1. Ir(111) with a quarter monolayer of O adsorbed at fcc hollows in a (2×2) pattern, C atom (in C9H15Pt; bonded to H, 2 C and Pt, and to Ir of the surface) of the adsorbed product of the step Pt(MeCp)Me3 → C9H15Pt* + H* (Pt(MeCp)Me3 dissociates at a C-H bond of the ring's methyl), coverage 0.98 per nm²: RPBE ΔSCF on r2SCAN+rVV10 geometries (remark: not checked against measurements; the product may have lower forms) core-level C 1s binding-energy shift (relative to C bonded to H, 2 C and Pt in gaseous Pt(MeCp)Me3, 1.43, 1.43 and 2.33 Å from its heavy neighbours, after adding the adsorbate-free surface's work function) -0.08 eV
2. isolated neutral B–K atom pair, lowest electronic state found, spin-unrestricted: scalar-relativistic r2SCAN N↑ − N↓ at 2.2 Å separation 2
3. neutral Si–N hydrolysis of Si(NHSiH$_{3}$)$_{2}$(NH$_{2}$)-NHSiH$_{3}$ (Si3N4 cluster model) in water, 3 further explicit waters, in pure water, associative path: LC-ωPBE-D3(BJ)/SMD//B3LYP-D4 (remark: this method missed its lab check; the change with temperature is unreliable; ωB97M-V's Si-N barriers are far below those from measured etch rates) log10 of the pseudo-first-order Eyring rate constant per bond in s⁻¹ at 80 °C in pure water -0.9, log10 of the pseudo-first-order Eyring rate constant per bond in s⁻¹ at 160 °C in pure water 0.0
4. pristine W(110), ordered monolayer of the thiol C11H22S (R-SH → RS* + ½ H2, R = undec-10-enyl), 4.72 molecules per nm², 1 per cell: BEEF-vdW on rev-vdW-DF2 geometries (remark: not checked against measurements) energy change per molecule on reaction of the gas with the uncoated surface (negative if energy is released) -2.78 eV, substrate work function before coating 5.07 eV
5. gaseous GaO2, name: gallium dioxide: binary-encounter-Bethe (BEB) theory on Hartree-Fock orbitals with an ωB97M-V threshold (remark: not checked against measurements) k$_{iz}$ (Maxwellian, T$_{e}$ = 2 eV) 8.1e-17 m³/s, k$_{iz}$ (Maxwellian, T$_{e}$ = 3 eV) 7.8e-16 m³/s, k$_{iz}$ (Maxwellian, T$_{e}$ = 5 eV) 5.7e-15 m³/s, k$_{iz}$ (Maxwellian, T$_{e}$ = 10 eV) 3.2e-14 m³/s
6. gas-phase bond fission of BBr$_{2}$I yielding BBr$_{2}$ + I: B2GP-PLYP-D3(BJ)//ωB97X-D3(BJ) (remark: not checked against measurements) BDE(0 K) 3.38 eV
7. As-doped 2H-WSe$_{2}$ (P63/mmc, 6.25% of Se sites substituted, 2.0×10²¹ cm⁻³), bulk layered crystal, periodic array of neutral dopants, at the undoped r2SCAN+rVV10 lattice: r2SCAN on r2SCAN+rVV10 geometries (remark: the same calculation in HSE06 missed its lab check) relative spin-orbit correction to the hole conductivity mass (host bands held rigid, equal hole density) 9 %
8. dipolar dissociation (DD) channel e⁻ + TeO(OH)$_{2}$ → [OH]⁻ + [TeO(OH)]⁺ + e⁻ (gas phase): CCSD(T)//ωB97X-D3(BJ) (remark: not checked against measurements) thermodynamic threshold (T = 0 K) 10.09 eV
9. H2S adsorbed on fluorinated anatase TiO2(001), with 4.7 terminal F per nm², coverage 0.78 per nm², intact: RPBE-D3//r2SCAN+rVV10 (remark: not checked against measurements; the real surface's reconstruction is left out) energy of adsorption, negative when adsorption is favorable -0.40 eV
10. reaction NiCp2* → Ni(Cp)* + (Cp)* on Ni-terminated δ-Ni2Si(100) (axes b < a < c) precovered with 6.4 CH3 per nm², 1.57 nm² cell: harmonic transition-state theory on rev-vdW-DF2 (remark: this method missed its lab check on clean surfaces' barriers; a lower path may have been missed; DFT didn't follow the whole path; may be too fast, as any rise to the separated fragments isn't counted) log10 k$_{fwd}$ (s⁻¹) at 200 °C -4.6, log10 k$_{fwd}$ (s⁻¹) at 300 °C -1.5, log10 k$_{fwd}$ (s⁻¹) at 400 °C 0.6, log10 of the reactive sticking probability at 300 °C, assuming no blocking by the layer -12.2
11. alpha-quartz silicon(IV) oxide, complex formed by oxygen-site fluorine and silicon-site germanium, charge 0, spin 1/2, about C1 symmetry, nucleus: O with 2 Si at 1.61 to 1.62 Å, 2.8 Å from the atom with the most spin: r2SCAN on HSE06 geometries quadrupolar coupling constant χ of oxygen-17 -5.22 MHz, integrated spin magnetization in the atom's Voronoi volume 0.079 electrons
12. low-density a-InGaZnO$_{4}$ model with ρ = 4.75 g·cm⁻³, O atom (neighbours Ga at 1.80 Å (which has 4 O), Ga at 1.84 Å (4 O), Zn at 2.03 Å (4 O)), defect-free, quenched sample 6: LAK ΔSCF on r2SCAN geometries (remark: not checked against measurements; a learned potential made the glass) O 1s chemical shift in binding energy, referenced to the average of all O sites in the defect-free film 0.11 eV
13. Al(iPrAMD)I2 adsorbate on (110)-oriented CoAl with a mixed Al–Co outermost layer, iPr-amd: N,N'-diisopropylacetamidinate: detailed balance with unit sticking on optB88-vdW//rev-vdW-DF2 (remark: the same calculation in rev-vdW-DF2 missed its lab check on binding energies; an adsorbate has partly split) log10 k$_{des}$ (s⁻¹) at 200 °C -17.4, log10 k$_{des}$ (s⁻¹) at 300 °C -11.1, log10 k$_{des}$ (s⁻¹) at 400 °C -6.7
14. gaseous Hf(CH2tBu)Cl3⁻, doublet, anion of: trichloro(neopentyl)hafnium: ωB97X-D3(BJ) hafnium–carbon distance (centre to ligand) 2.266 Å, hafnium–chlorine distance (centre to ligand) 2.435 Å, smallest C–Hf–Cl bond angle 94 deg, maximum C-Hf-Cl angle 129 deg, narrowest Cl–Hf–Cl angle 98 deg, widest Cl–Hf–Cl angle 150 deg
15. (TaCl$_{5}$)2(g) → 2 TaCl$_{5}$(g): PBE0-D3(BJ)//ωB97X-D3(BJ) (remark: not checked against measurements) BDE(0 K) 0.71 eV
16. Al/TiN/Al trilayer of fcc Al(111) and N-terminated rock-salt TiN(111), 7 atomic planes thick, listed from the bottom up, strained by up to 3.7%, close-packed rows parallel, the two leads aligned: r2SCAN meta-GGA (remark: an idealized interface) d$_{int}$ (TiN to upper Al) 1.05 Å, shortest N–Al interatomic distance at the upper Al/TiN interface 1.97 Å, shortest Ti–Al interatomic distance at the upper Al/TiN interface 2.97 Å
17. 2×1 reconstruction of the clean Si(001) surface, reaction SiHCl3(g) → SiCl3* + H* (dissociative adsorption) at neighbouring atoms of two dimers in one row (bare Ge and bare Ge), 2.36 nm² cell: r2SCAN+rVV10 (remark: a state with two lone dangling bonds may have a lower, spin-polarized form) zero-point energy correction to the reaction energy from the separated reactants to the product 0.00 eV
18. amorphous In-Ga-Zn-O (In:Ga:Zn = 4:2:3), O atom (bonded to 3 In and 1 Ga; 3.29 Å from the defect) at interstitial H (charge -1; as a hydroxyl; nearest metals Zn at 2.4 Å, Zn at 2.6 Å, Ga at 2.7 Å, In at 2.8 Å and In at 2.8 Å): HSE06 on r2SCAN geometries (remark: such values missed their lab check; a learned potential made the glass; metals trap two of the electrons, and in HSE06 such forms are almost never as stable as charge +1) C_Q(¹⁷O) -3.13 MHz
19. dissociation of adsorbed SiI$_{2}$OH into adsorbed SiI$_{2}$ and adsorbed OH on the Ru/Si-terminated (110) surface of CsCl-type RuSi: rev-vdW-DF2 (remark: not checked against measurements) reaction energy E$_{rxn}$, non-interacting separate adsorbates 1.17 eV
20. monoclinic zirconium(IV) oxide (No. 14), interstitial carbon atom, charge +4: r2SCAN meta-GGA (remark: such values missed their lab check, which had only other elements) Zr 3d binding energy shift relative to defect-free bulk in the initial-state approximation (single atom 2.5 Å from the defect centre) 0.86 eV, Zr 3d binding energy shift relative to defect-free bulk in the initial-state approximation (single atom 2.8 Å from the defect centre) 0.97 eV, Zr 3d binding energy shift relative to defect-free bulk in the initial-state approximation (single atom 2.9 Å from the defect centre) 0.78 eV
21. bare Cu(111), reaction [C4H9N]H* + RuO4 → [C4H9N]ORuO2(OH)* at a full inhibitor layer of butylamine (bound by BuNH2 → C4H10N* + ½ H2; 6.1 per nm²), 1.48 nm² cell: optB88-vdW//r2SCAN+rVV10 (remark: not checked against measurements; an unconfirmed saddle) TS energy relative to separated reactants 0.46 eV
22. hydrogenated a-C containing 36 atom % H (C$_{96}$H$_{54}$ supercell), reaction C=C + H2O → C(OH)-CH of one molecule with one C=C bond, at one 1.35 Å bond picked for a low transition state, with the attacked C bonded to 3 C, and the double bond's other C to 3 C at angles of 109° and 115° to the bond: PBE0-D3(BJ) on r2SCAN+rVV10 geometries (remark: the glass is a bond-switching model) calculated band gap E$_{g}$ at Γ of the pristine host (no molecule present) 3.52 eV, calculated band gap E$_{g}$ of the simulation cell (Γ point, pre-reactive complex) 3.49 eV, calculated E$_{LUMO}$ − E$_{HOMO}$ at Γ for the TS cell 2.13 eV, calculated Γ-point band gap of the product supercell 3.51 eV
23. gaseous CH2FCl, name: chlorofluoromethane: B2GP-PLYP-D3(BJ)//ωB97X-D3(BJ) (remark: not checked against measurements; not a one-electron transition, so may not be a spectrum's first strong band) anion VDE (anion is a weakly bound complex of fragments) 3.89 eV
24. Au (Fm-3m), Mg on Au's site: RPBE (remark: the same calculation in PBEsol missed its lab check) Ω$_{rel}$ -0.7 Å^3, slope of the defect formation energy versus biaxial strain in the (111) plane (tensile positive) 3 meV/%, strain derivative of the defect formation energy under uniaxial tension along [100] 0 meV/%